At the PBEsol on HSE06 geometries level, substitutional S on the N site neighboring substitutional Zr on the Al site in AlN (aluminum nitride) (charge -1, spin 1/2, about C1 symmetry, nucleus: Al with 4 N at 1.83 to 1.91 Å, 3.12 Å from the atom with the most spin) (remark: the ground state is unsure; the isotropic part lacks core polarization) shows an isotropic ²⁷Al hyperfine coupling a of 10.4 MHz and an axial ²⁷Al hyperfine coupling b (A∥ = a + 2b) of 0.96 MHz.

According to PBEsol on HSE06 geometries, substitutional vanadium on the Al site in alpha-aluminum oxide (charge +1, spin 1/2, about C1 symmetry, nucleus: Al with 6 O at 1.85 to 1.96 Å, 3.28 Å from the atom with the most spin) (remark: the isotropic part lacks core polarization) has an isotropic ²⁷Al hyperfine coupling a of 14.5 MHz and an axial ²⁷Al hyperfine coupling b (A∥ = a + 2b) of 1.28 MHz.